Simulation summary

Within PBEsol + Landauer transport, Cl substituted for Si at the (131) twin boundary in TiSi2 (C54 structure) (1.37 solute atoms per nm², with a the shortest axis and c the longest) (remark: the same calculation in r2SCAN missed its lab check on pure metals' clean boundaries; may not be converged) is found to have an additional specific resistance due to the solute of 0 fΩ m², a RA product of 1.92 fΩ m², an average probability of electron reflection of 54.5 % and a Landauer conductance per unit cross-sectional area of 0.2838 ×10¹⁵ S/m². Cu at the Σ3 (111)[1-10] symmetric tilt grain boundary in bcc Mo (substituting for Mo, 1.45 solute atoms per nm²) was studied in PBEsol + Landauer transport (remark: the same calculation in r2SCAN missed its lab check on pure metals' clean boundaries; may not be converged), where its additional specific resistance due to the solute equals -0.006 fΩ m², its RA product equals 0.766 fΩ m², its average probability of electron reflection equals 49.0 % and its Landauer conductance per unit cross-sectional area equals 0.6391 ×10¹⁵ S/m². Within r²SCAN + Landauer transport, the B-doped Σ3 (111)[1-10] coherent twin grain boundary of fcc Cu (interstitial, 3.01 solute atoms per nm²) (remark: this method missed its lab check on pure metals' clean boundaries; the solute hardly binds there; the solute's site lies off the boundary plane; may not be converged) is found to have an additional specific resistance due to the solute of 0.191 fΩ m², a RA product of 0.216 fΩ m², an average probability of electron reflection of 19.4 % and a Landauer conductance per unit cross-sectional area of 0.8988 ×10¹⁵ S/m². Mn guest atoms at the symmetric (11-22)[1-100] tilt boundary of hcp Ru (substituting for Ru, 1.06 solute atoms per nm²) was studied in r²SCAN + Landauer transport (remark: this method missed its lab check on pure metals' clean boundaries; the functionals differ widely on the added resistance; what a magnetic solute adds depends strongly on the functional; may not be converged), where its additional specific resistance due to the solute equals 0.059 fΩ m², its RA product equals 0.451 fΩ m², its average probability of electron reflection equals 43.1 % and its Landauer conductance per unit cross-sectional area equals 0.9561 ×10¹⁵ S/m². Cl at the Σ5 (310)[001] symmetric tilt grain boundary in fcc Rh (substituting for Rh, 1.09 solute atoms per nm²) was studied in PBEsol + Landauer transport (remark: the same calculation in r2SCAN missed its lab check on pure metals' clean boundaries; the solute changed the boundary's structure; may not be converged), where its additional specific resistance due to the solute equals -0.024 fΩ m², its RA product equals 0.520 fΩ m², its average probability of electron reflection equals 55.0 % and its Landauer conductance per unit cross-sectional area equals 1.058 ×10¹⁵ S/m². Within PBEsol + Landauer transport, interstitial O at the Σ5(310)[001] STGB in CsCl-type RuAl (3.55 solute atoms per nm²) (remark: the same calculation in r2SCAN missed its lab check on pure metals' clean boundaries) is found to have an additional specific resistance due to the solute of 0.41 fΩ m², a RA product of 2.64 fΩ m², an average probability of electron reflection of 77.6 % and a Landauer conductance per unit cross-sectional area of 0.2935 ×10¹⁵ S/m². S-for-Ni substitution at the Σ7 [-111] (321) symmetrical tilt GB of NiAl (CsCl prototype) (1.09 solute atoms per nm²) was studied in PBEsol + Landauer transport (remark: the same calculation in r2SCAN missed its lab check on pure metals' clean boundaries; may not be converged), where its additional specific resistance due to the solute equals 0.233 fΩ m², its RA product equals 0.943 fΩ m², its average probability of electron reflection equals 49.7 % and its Landauer conductance per unit cross-sectional area equals 0.5271 ×10¹⁵ S/m². Within PBEsol + Landauer transport, Al at the Σ5 (310)[001] symmetric tilt grain boundary in fcc Ir (substituting for Ir, 4.28 solute atoms per nm²) (remark: the same calculation in r2SCAN missed its lab check on pure metals' clean boundaries; may not be converged) is found to have an additional specific resistance due to the solute of 0.246 fΩ m², a RA product of 1.03 fΩ m², an average probability of electron reflection of 67.9 % and a Landauer conductance per unit cross-sectional area of 0.6596 ×10¹⁵ S/m².